Calculations on CuCdAlTe3 (space group #8) with hybrid DFT (HSE06) yield a calculated least direct gap of 1.47 eV and a calculated band gap with spin-orbit coupling of 1.31 eV.

With r2SCAN+D4, we obtain for SiSe (space group #36) an exfoliation energy of 14.4 meV/Å² and an exfoliation energy without the dispersion term of 4.27 meV/Å².